Simulation summary

MoSi₂ (C11b) (211) twin boundary with Co on Mo sites, solute at the most compressed Mo site of the GB, 1 atom per 0.85 nm²; r2SCAN (remark: not checked against measurements); energy of the segregated solute minus that of the solute on a substitutional site in bulk MoSi₂: -0.43 eV
Ti in place of Si at the CSL interface of tetragonal MoSi₂(110) with β-Si₃N₄(0001), solute in place of Si, 1.0 Å away from the interface plane, areal density one solute per 0.53 nm², 3:1 cell matching, rotation angle 29.9°, Si₃N₄ in-plane strains of 3.1% and 2.8%; r2SCAN (remark: not checked against measurements; an idealized interface, with no sites tried inside the Si3N4); energy of the segregated solute minus that of the solute on a substitutional site in bulk MoSi₂: -1.79 eV